DFT results

Compound & System & Theory & Remark & E_bind of N (isolated-atom reference, positive = stable against loss of the atom), same charge +1 with and without the atom [eV] & Binding energy with respect to free atomic nitrogen (positive when bound) for EF at the valence band edge of 4H-SiC [eV] \\
\hline
an O vacancy with added N near the interface of nitrided SiO2 on the polar faces of 4H-SiC & 0.9 Å into the amorphous SiO2 from interface 1, the Si face, (0001), of 4H-SiC against nitrided SiO2 & HSE06 hybrid DFT & one site in one model; its rebonding leaves an atom further out short of a bond; not checked against measurements & 5.04 & 4.58 \\